First-principles data

Task: estimate the rev-vdW-DF2 result for the band of the bend of CH bonded to two C and Ru (the 3rd highest in wavenumber of 7 such; 2 modes per cell) at the reacting site after the step RuCp2 → Ru(C5H5)* + C5H5* on O/Ru(0001) at θ = 1/4 ML, hcp hollow sites, (2×2) (slab model with a cell area of 1.0 nm²) (remark: not checked against measurements; another conformer than in r2SCAN+rVV10; the product may have lower forms).
Answer: out-of-plane IR intensity per cell 0.0 km/mol

Task: estimate the RPBE on rescaled rev-vdW-DF2 geometries result for atomic N on the Ti(0001) surface (1.9 N atoms/nm², most stable site) (remark: the same calculation in rev-vdW-DF2 missed its lab check on pure metals; magnetic, but relaxed without spin).
Answer: N adsorbate formation energy relative to NH3(g) less 3/2 H2(g) (negative means exothermic) -1.65 eV

Q: What does LDA on r2SCAN+rVV10 geometries give for a free-standing (001) film of 6 cation layers cut from polar orthorhombic (Pca21) ZrO2 (polar axis c, 1×2 cell, with 2 × (OH⁻ added on the positive face and H⁺ added on the negative face), doped with 1 La for Zr and 1 interstitial H per 53 Å² cell, dopants in the middle layers) (remark: not checked against measurements; includes a rearrangement of a face; sensitive to the arrangement of H; its sign can depend on which middle layer the dopants took)?
A: The vacuum-level step change ΔΔE_vac (doped minus undoped, positive minus negative side of the polarisation) is -1.04 eV.

Task: estimate the DFT (LDA) result for an antiparallel bilayer of Sb2Te3 in AbCaB BaCbA stacking (site letters run upward through the stack, cations lowercase and anions uppercase) (remark: not checked against measurements).
Answer: energy relative to AbCaB CbAcB stacking 174.00 meV per unit cell and interlayer spacing d (between the facing atomic planes) 3.733 Å

Task: estimate the r2SCAN with semicore states result for an O atom (bonded to 3 In at 2.06 to 2.08 Å) in amorphous In-Zn oxide (In:Zn = 5:1) (defect-free, quenched sample 6) (remark: such values missed their lab check; a learned potential made the glass).
Answer: nuclear quadrupole coupling constant C_Q of ¹⁷O 2.35 MHz

Q: What does HSE06 ΔSCF on r2SCAN+rVV10 geometries give for a Si atom (in I3Si; bonded to 3 I, and to O of the surface) of reacted SiI4 (split into I3Si (on Hf and O) and I (on Hf)) on bare monoclinic-phase HfO2 (-111) substrate (coverage 0.76 × 10¹⁴ cm⁻²) (remark: not checked against measurements; other products may be lower)?
A: The ΔBE(Si 2p3/2) vs. gas-phase SiI4 (reference Si bonded to 4 I) is -0.67 eV.

Q: What does optB88-vdW//rev-vdW-DF2 give for the elementary step SiHCl3* → SiHCl2* + Cl* on NiSi2(111) (Si termination) with PF3 pre-adsorbed at 1.7 per nm² (periodic surface cell of 1.15 square nanometres) (remark: the same calculation in rev-vdW-DF2 missed its lab check on clean surfaces' barriers; DFT didn't follow the whole path)?
A: The barrier height from the adsorbed reactant to the transition state is 0.45 eV and the transition-state energy relative to the gas-phase reactant is -0.14 eV.

Task: estimate the optB88-vdW//rev-vdW-DF2 result for H2O* + F* → HF* + OH* on Rh(111) (11.9 F/nm² precoverage) (periodic surface cell of 1.01 square nanometres) (remark: the same calculation in rev-vdW-DF2 missed its lab check on clean surfaces' barriers; an adsorbed state may be short-lived; the barrier may be too low, as DFT didn't follow the whole path).
Answer: reverse barrier height, E_b,rev, from products at infinite separation on the surface 1.19 eV

Q: What does RPBE give for a lone cobalt atom on iridium (111) carrying 25% of a monolayer of chlorine (remark: the same calculation in r2SCAN+rVV10 missed its lab check on metal adatoms; the added element's arrangement is assumed)?
A: The adatom adsorption energy, E_ads = E(slab+atom) − E(slab) − E(atom) is -4.482 eV.

Task: estimate the HSE06 (relaxed in HSE06) result for the nitrogen-on-oxygen substitutional defect in InGaZnO4 (amorphous, low density, 4.75 g/cm³) (threefold O site in the pristine host, with Ga at 1.84 Å and In at 2.04 and 2.11 Å) (remark: a learned potential made the glass; not checked against measurements, and a related check on crystals missed; one site in one model).
Answer: U_eff -0.23 eV

Task: estimate the PBE0-D3(BJ)/SMD//B3LYP-D4 result for the H3O⁺-assisted cleavage of the Si–N bond of Si(NH2)3-NH2 (a Si3N4 model cluster) by H3PO4 in water (explicit solvation by 3 extra waters, 1 molar etchant in preassociated form, associative channel) (remark: this method missed its lab check; the change with temperature is unreliable; ωB97M-V's Si-N barriers are far below those from measured etch rates).
Answer: log10 k (Eyring, per bond, k in s⁻¹, 80 °C, 1 M preassociated etchant) 4.3 and log10 k (Eyring, per bond, k in s⁻¹, 160 °C, 1 M preassociated etchant) 6.1

Q: What does LAK on r2SCAN geometries give for a Zn atom (bonded to 4 O; 3.93 Å from the defect) at interstitial H (charge +1; as a hydroxyl; nearest metals Ga at 2.3 Å, Zn at 2.6 Å, Zn at 2.6 Å, Ga at 3.0 Å and Zn at 3.3 Å) in amorphous Ga-Zn-O with Ga:Zn = 2:1 (remark: such values missed their lab check; a learned potential made the glass)?
A: The electric quadrupole interaction constant C_Q(⁶⁷Zn) is 24.7 MHz.

Q: What does DFT-HSE06 give for the B(Si)–Li(i) center in α-quartz SiO2 (charge -1, spin 1/2, about C1 symmetry, nucleus: B with 4 O at 1.43 to 1.50 Å and 1 Li at 2.42 Å, part of the defect, 4.84 Å from the atom with the most spin) (remark: this charge is never the stable one; in a test radical the isotropic part was over 25% off the all-electron value)?
A: The a_iso(¹¹B) is 0.66 MHz and the b(¹¹B) (A∥ = a + 2b) is 0.37 MHz.

Q: What does DFT-r2SCAN give for vacancy-mediated yttrium diffusion in Al3Sc (space group Pm-3m, no. 221) (starting from an Y_Al–V_Al pair, whose minimum-energy arrangement puts Y on the Sc sublattice) (remark: not checked against measurements; the host rearranges differently round the pair and the lone vacancy)?
A: The solute–vacancy binding energy (positive = attractive) is 0.78 eV.

Q: What does rev-vdW-DF2//r2SCAN+rVV10 give for the ligand transfer F* + TiCl4 → Cl* + TiFCl3, which hands Cl to the added Al atom (originally bonded to 5 F; already with 2 Cl in place of as many F) on α-AlF3(01-12) plus one AlF3 unit (in-plane supercell area: 1.92 nm2) (remark: not checked against measurements; other bonds change too; the product has a lower form)?
A: The energy of the separated products relative to the separated reactants is 0.79 eV and the E_des of the gaseous product is 1.76 eV.

Q: What does DFT-r2SCAN give for Be on Ga's site in β-Ga2O3 (space group C2/m) (on the Ga site with 4 O neighbours at a mean 1.84 Å, net spin 2 μB at charge +1 and 1 μB at charge 0) (remark: the same atoms are lower as another defect; one charge would lose its carrier to a band; the host also self-traps holes; from an extrapolated curve; such barriers missed their lab check, and real ones can be far lower)?
A: The classical barrier for hole capture at charge state 0 (configuration-coordinate diagram) is 0.20 eV and the nonradiative hole capture barrier in the Marcus approximation, charge state 0 before capture is 0.21 eV.

Task: estimate the DFT-HSE06 result for an O vacancy near the interface of orthorhombic Hf0.5Zr0.5O2(100) on amorphous Al2O3 (2.1 Å into the orthorhombic Hf0.5Zr0.5O2 from interface 1, at a site bonded to 2 Hf + 1 Zr) (remark: one site in one model; a metastable level; this method missed its lab check; includes rebonding).
Answer: vertical level for charge -2 → -1 above the VBM of orthorhombic Hf0.5Zr0.5O2 4.21 eV, reorganization energy in the final charge state, q = -2 → -1 0.94 eV and total mass-weighted displacement, -1/-2 4.6 amu^½ Å

Task: estimate the DFT-HSE06 result for the Al(Zr)–Sc(Hf) center in ordered Hf0.5Zr0.5O2 (space group Pc, no. 7) (polar orthorhombic phase, Hf and Zr in alternate (001) planes, charge -1, spin 1/2, about C1 symmetry, nucleus: Zr with 7 O at 2.01 to 2.41 Å, 2.41 Å from the atom with the most spin) (remark: this charge is never the stable one; the isotropic part lacks core polarization).
Answer: anisotropic component (A∥ − A_iso)/2 of the ⁹¹Zr hyperfine tensor 0.26 MHz

Q: What does rev-vdW-DF2 give for the reaction TiF2* + H* → TiF* + HF* on Si/Ti-terminated C54-TiSi2(131) (axes a < b < c)?
A: The Ti-F separation at the saddle point for the dissociating bond is 2.93 Å, the d(F–H) at the transition state for the incipient bond is 0.99 Å, the magnitude of the imaginary vibrational wavenumber at the saddle point, slab kept rigid is 59 cm⁻¹, the net atomic Bader charges summed over the adsorbate in the transition state is 0.33 e and the ZPE correction to E_a,fwd is 0.03 eV.

Q: What does RPBE//rev-vdW-DF2 give for TaH3(NH3)Cp2 adsorbed on N-terminated ε-TaN(10-11) (remark: the same calculation in rev-vdW-DF2 missed its lab check; an adsorbate's ring lies on the surface, and has nearly left its metal; some starts fell apart, so it may be short-lived)?
A: The formation energy ΔE_f with respect to solid tantalum and gaseous CH4, NH3 and H2 is 11.44 eV.

Task: estimate the r2SCAN+rVV10//rev-vdW-DF2 result for SiCl adsorbed on the Si-terminated Mo3Si(110) surface pre-covered by 4.4 Cl nm⁻² (periodic surface cell of 1.35 square nanometres) (remark: the same calculation in rev-vdW-DF2 missed its lab check on clean surfaces).
Answer: reaction energy to form it from the gases SiH4, HCl and H2 -1.75 eV and ΔΔE_ads vs. clean surface (positive = weaker binding) -0.22 eV

Q: What does HSE06 on r2SCAN geometries give for the nearest metal to an H on metal at interstitial H (charge -1) in In-Ga-Zn oxide (amorphous, 4:1:1 metal atomic ratio) (remark: such values missed their lab check; a learned potential made the glass; some sites include a lasting rearrangement of the glass; most sites probably have a lower form)?
A: The arithmetic mean of the unsigned ⁶⁷Zn quadrupole couplings C_Q (eQV_zz/h) at 10 such zinc sites is 25.7 MHz, the lower end of the range of ⁶⁷Zn C_Q magnitudes across 10 sites occupied by zinc is 18.1 MHz, the maximum magnitude of the ⁶⁷Zn quadrupolar coupling constant C_Q over 10 sites where that atom is Zn is 40.8 MHz, the standard deviation (1σ) of the magnitude of the ⁶⁷Zn quadrupolar coupling constant C_Q over 10 Zn sites is 7.4 MHz, the size of the quadrupole coupling C_Q of ⁶⁷Zn, mean over the 7 sites where it's bonded to 3 O and 1 H is 26.6 MHz and the size of the quadrupole coupling C_Q of ⁶⁷Zn, mean over the 3 sites where it's bonded to 4 O and 1 H is 23.4 MHz.

Task: estimate the rev-vdW-DF2 result for dissociation of adsorbed cyclo[C(CH3)(SiI)CHCHCHCH] into adsorbed cyclo[C(CH3)(Si)CHCHCHCH] and adsorbed I on the Si-terminated ZrSi2(021) slab (axis convention c < a < b) (remark: this method missed its lab check).
Answer: barrier height from the adsorbed reactant to the transition state 0.22 eV

Task: estimate the DFT-r2SCAN result for the indium–vacancy pair moving on the carbon sublattice in cubic diamond (C) (path: the lowest for long-range travel, charge -2) (remark: depends on the cell's size; this method missed its lab check).
Answer: activation energy for migration under hydrostatic strain, volume change -1.5% 10.299 eV, activation energy for migration under hydrostatic strain, volume change +1.5% 9.771 eV, diffusion barrier with -2% equibiaxial strain applied in the (001) plane (most favourable orientation) 9.832 eV, diffusion barrier with +2% equibiaxial strain applied in the (001) plane (most favourable orientation) 9.022 eV, migration energy at -1% strain under uniaxial stress along [110], most favorable orientation 9.884 eV and migration energy at +1% strain under uniaxial stress along [110], most favorable orientation 9.941 eV

Task: estimate the DFT-HSE06 result for the Nb(Zr)–Sr(Zr) center in monoclinic ZrO2 (space group P21/c, no. 14) (most stable geometry for each charge state) (remark: the supercell may bias an open shell's anisotropy; it may have changed its form; not checked against measurements).
Answer: E_form(ε_biax = -2%) − E_form(ε_biax = 0), (001) plane, q = -2, E_F = E_V 582 meV

Task: estimate the binary-encounter-Bethe (BEB) theory on G0W0 levels//ωB97X-D3(BJ) result for gaseous AlO(OH) (name: hydroxooxoaluminium) (remark: not checked against measurements).
Answer: electron-impact total ionization cross section (TICS) at 12 eV 0.422 Å², electron-impact total ionization cross section (TICS) at 15 eV 1.26 Å², electron-impact total ionization cross section (TICS) at 20 eV 2.70 Å², electron-impact total ionization cross section (TICS) at 30 eV 4.68 Å², electron-impact total ionization cross section (TICS) at 50 eV 6.40 Å² and electron-impact total ionization cross section (TICS) at 70 eV 6.85 Å²

Task: estimate the DFT-HSE06 result for the point defect Rh(Ga) in wurtzite GaN (space group P63mc, no. 186) (charge +1, spin 1/2, about C1 symmetry, nucleus: N with 3 Ga at 1.94 to 1.99 Å and 1 Rh at 1.98 Å, 1.98 Å from the atom with the most spin).
Answer: atomic p spin population ρ_p (PAW sphere) 0.080 electrons

Q: What does DFT-r2SCAN give for the point defect I(i) in NiSi (space group Pnma, no. 62) (metastable kick-out configuration, I on an Si site, neighbours 5 Ni and 4 Si, displaced Si forms an Si-on-Ni antisite, Ni relaxed off-lattice, 0.26 Å from nearest ideal Si site)?
A: The shortest iodine-nickel distance is 2.42 Å and the shortest iodine-silicon distance is 2.72 Å.

Task: estimate the DFT-r2SCAN result for nitrogen-substituted ZrO2 in the antipolar orthorhombic Pbca structure (3.12% of anion sites substituted, compensating vacancies on 1.56% of oxygen sites) (lattice-matched to the (111) plane of the polar phase at -2% biaxial strain, in its own lowest-energy orientation, Zr32O61N2 supercell) (remark: not checked against measurements).
Answer: total energy relative to the ferroelectric orthorhombic (Pca2_1) film -9.8 meV per formula unit

Task: estimate the optB86b-vdW result for parallel bilayer MgI2 with AbC BcA stacking (site letters run upward through the stack, cations lowercase and anions uppercase) (remark: not checked against measurements).
Answer: interlayer C-mode frequency (rigid-layer approximation) 12.3 cm⁻¹ and LB mode frequency (rigid-layer approximation) 26.0 cm⁻¹

Q: What does B3LYP-D4/C-PCM give for the first transition state in the aqueous cleavage of the Si-C bond of Si(OH)2F-CH3 (a cluster model of a low-k organosilicate) by HF with H3O⁺ (3 further explicit waters, etchant at 1 mol/L, its parts already together, associative path; at this point: Si-F forms and H transfer)?
A: The interatomic distance r(Si-C) for the bond to the departing group is 1.850 Å, the absolute value of the imaginary frequency is 152 cm⁻¹, the bond-forming Si–F distance is 2.208 Å and the forming bond–leaving group bond angle is 84 °.

Task: estimate the DFT-r2SCAN result for a Zn atom (bonded to 4 O; to 5 O without the defect; 2.65 Å from the defect) at an O vacancy with one H 3.9 Å away (charge -1; as H on metal; the missing O was bonded to 1 In and 3 Zn; the metals nearest to the vacant site are Zn at 1.5 Å, Zn at 1.7 Å, Zn at 1.8 Å, Zn at 2.6 Å and Zn at 2.9 Å) in amorphous In-Zn oxide (In:Zn = 1:3) (remark: such values missed their lab check; a learned potential made the glass; metals trap two of the electrons, and in HSE06 such forms are almost never as stable as charge +1).
Answer: electric quadrupole interaction constant C_Q(⁶⁷Zn) 19.5 MHz and quadrupolar asymmetry parameter η_Q 0.82